Simulation summary

Task: estimate the Boltzmann equation in r²SCAN+rVV10 result for MgHg2ZnS4 (space group I-4).
Answer: proportion of κ_lat due to interband phonon tunnelling at 300 K (r2SCAN with vdW interactions) 13.32 %, max-to-min anisotropy ratio of the phonon thermal conductivity at 300 K from r²SCAN BTE calculations 1.06, lattice contribution to the thermal conductivity along the least conducting axis at 300 K, calculated by solving the BTE with the r²SCAN functional 0.82 W m-1 K-1, mode-averaged phonon linewidth normalized by frequency at 300 K in r2SCAN with van der Waals corrections 3.3 % and average lattice thermal conductivity at 300 K from the Boltzmann transport equation with r2SCAN 0.85 W m-1 K-1

Q: What does r²SCAN, from the optical spectrum give for Ti3Re2Cd (space group P4/mmm)?
A: The plasma frequency ω_p of the free electrons is 3.57 eV.